cubic elemental lithium (Im3̄m, #229), under biaxial strain of -1.5% in the (001) plane / WC / resistivity times mean free path, ρλ (in the basal plane) 9.355 10⁻¹⁶ Ω m² / resistivity times mean free path, ρλ (along c) 9.435 10⁻¹⁶ Ω m² / energy relative to the unstrained cell 0.122 meV/atom / mean in-plane stress, positive in tension -0.032 GPa
rhombohedral AgRu (R3̄m, #166) / r²SCAN / resistivity times mean free path, ρλ (in the basal plane) 4.664 10⁻¹⁶ Ω m² / resistivity times mean free path, ρλ (along c) 6.504 10⁻¹⁶ Ω m²
rock-salt yttrium monoselenide (Fm3̄m, #225), under biaxial strain of -2% in the (001) plane / r²SCAN / resistivity times mean free path, ρλ (in the basal plane) 10.27 10⁻¹⁶ Ω m² / resistivity times mean free path, ρλ (along c) 10.78 10⁻¹⁶ Ω m² / energy relative to the unstrained cell 14.87 meV/atom / mean in-plane stress, positive in tension -5.213 GPa
hexagonal HfWC₂ (P6̄m2, #187) / r²SCAN / resistivity times mean free path, ρλ (in the basal plane) 10.94 10⁻¹⁶ Ω m² / resistivity times mean free path, ρλ (along c) 16.23 10⁻¹⁶ Ω m²
TiAlRu2 (P4/mmm) / GGA-PBEsol / resistivity times mean free path, ρλ (in the basal plane) 10.29 10⁻¹⁶ Ω m² / resistivity times mean free path, ρλ (along c) 8.790 10⁻¹⁶ Ω m²
tetragonal Al₂RuNb (I4̄m2, #119) / r²SCAN / resistivity times mean free path, ρλ (in the basal plane) 26.36 10⁻¹⁶ Ω m² / resistivity times mean free path, ρλ (along c) 7.387 10⁻¹⁶ Ω m²
rhombohedral yttrium hypocarbide (R3̄m, #166) / r²SCAN / resistivity times mean free path, ρλ (in the basal plane) 16.47 10⁻¹⁶ Ω m² / resistivity times mean free path, ρλ (along c) 50.51 10⁻¹⁶ Ω m²
beta-lithium aluminide (Fd3̄m, #227), under biaxial strain of -2% in the (001) plane / GGA-PBE / resistivity times mean free path, ρλ (in the basal plane) 35.30 10⁻¹⁶ Ω m² / resistivity times mean free path, ρλ (along c) 26.59 10⁻¹⁶ Ω m² / energy relative to the unstrained cell 2.547 meV/atom / mean in-plane stress, positive in tension -1.488 GPa
body-centered cubic molybdenum, under biaxial strain of +1.6% in the (001) plane / GGA-PBEsol / resistivity times mean free path, ρλ (in the basal plane) 6.132 10⁻¹⁶ Ω m² / resistivity times mean free path, ρλ (along c) 5.904 10⁻¹⁶ Ω m² / energy relative to the unstrained cell 13.60 meV/atom / mean in-plane stress, positive in tension 8.344 GPa
hcp yttrium (P6₃/mmc, #194) / GGA-PBEsol / resistivity times mean free path, ρλ (in the basal plane) 13.98 10⁻¹⁶ Ω m² / resistivity times mean free path, ρλ (along c) 6.297 10⁻¹⁶ Ω m²
hexagonal lutecium (P6₃/mmc, #194), under biaxial strain of +2% in the (0001) plane / r²SCAN / resistivity times mean free path, ρλ (in the basal plane) 15.73 10⁻¹⁶ Ω m² / resistivity times mean free path, ρλ (along c) 6.151 10⁻¹⁶ Ω m² / energy relative to the unstrained cell 8.157 meV/atom / mean in-plane stress, positive in tension 2.197 GPa
rhombohedral VTaC₂ (R3m, #160), with the lattice vectors of TaSiC₂ / GGA-PBEsol / resistivity times mean free path, ρλ (in the basal plane) 11.55 10⁻¹⁶ Ω m² / resistivity times mean free path, ρλ (along c) 12.45 10⁻¹⁶ Ω m²
CuPt-type AgPt / r²SCAN / resistivity times mean free path, ρλ (in the basal plane) 7.295 10⁻¹⁶ Ω m² / resistivity times mean free path, ρλ (along c) 14.65 10⁻¹⁶ Ω m²
WTiC2 (P-4m2) / GGA-PBEsol / resistivity times mean free path, ρλ (in the basal plane) 9.585 10⁻¹⁶ Ω m² / resistivity times mean free path, ρλ (along c) 15.45 10⁻¹⁶ Ω m²
AlB2-type magnesium diboride (P6/mmm, #191), -1.6% [0001] uniaxial strain / GGA-PBE / resistivity times mean free path, ρλ (in the basal plane) 8.697 10⁻¹⁶ Ω m² / resistivity times mean free path, ρλ (along c) 9.904 10⁻¹⁶ Ω m² / energy relative to the unstrained cell 2.171 meV/atom / uniaxial stress, positive in tension -4.665 GPa
AlB2-type vanadium diboride (P6/mmm, #191) / GGA-PBE / resistivity times mean free path, ρλ (in the basal plane) 7.632 10⁻¹⁶ Ω m² / resistivity times mean free path, ρλ (along c) 6.280 10⁻¹⁶ Ω m²